Computed values

Calculations on interstitial Ag in cubic Sc2O3 (space group Ia-3) with DFT-HSE06 yield a shortest Ag–O bond length, q = +3 of 2.14 angstrom, a shortest Ag–O bond length, q = +2 of 2.14 angstrom and a shortest Ag–O bond length, q = +1 of 2.30 angstrom.
Calculations on a silver interstitial defect (Agᵢ) in α-NbO₂ (space group I4₁/a, #88) with DD-RSH-CAM (remark: this charge state isn't settled) yield a shortest Ag–O bond length, q = +3 of 2.15 angstrom, a shortest Ag–O bond length, q = +1 of 2.11 angstrom and a shortest Ag–O bond length, q = -1 of 2.16 angstrom.
With DFT-HSE06, we obtain for a silver interstitial defect (Agᵢ) in cubic Dy₂O₃ a shortest Ag–O bond length, q = +3 of 2.21 angstrom, a shortest Ag–O bond length, q = +2 of 2.21 angstrom and a shortest Ag–O bond length, q = +1 of 2.36 angstrom.
Calculations on a silver-for-hafnium substitution (AgHf) in ordered Hf₀.₅Zr₀.₅O₂ (space group P2₁, #4) (chemically ordered alloy) with DD-RSH-CAM yield a shortest Ag–O bond length, q = +1 of 1.98 angstrom, a silver displacement from the lattice site in the +1 charge state of 0.23 angstrom, a shortest Ag–O bond length, q = 0 of 1.98 angstrom, a silver displacement from the lattice site in the 0 charge state of 0.24 angstrom, a shortest Ag–O bond length, q = -1 of 2.10 angstrom and a silver displacement from the lattice site in the -1 charge state of 0.23 angstrom.
Calculations on a silver-for-germanium substitution (AgGe) in rutile GeO₂ with DFT-HSE06 (remark: this charge state isn't settled) yield a shortest Ag–O bond length, q = -2 of 2.07 angstrom and a silver displacement from the lattice site in the -2 charge state of 0.00 angstrom.
Calculations on a silver interstitial defect (Agᵢ) in ceria (CeO₂) with DFT-r2SCAN (remark: this charge state isn't settled) yield a shortest Ag–O bond length, q = 0 of 2.40 angstrom.